Computed values

SiGe2P4 (P21/m) was studied in PET-OMAD-S (machine-learned potential) (remark: doubtful: the cell and its end members may not have kept one structure), where its mixing enthalpy with respect to P63/m Si3P4 and P63/m Ge3P4 equals 3.774 meV per atom.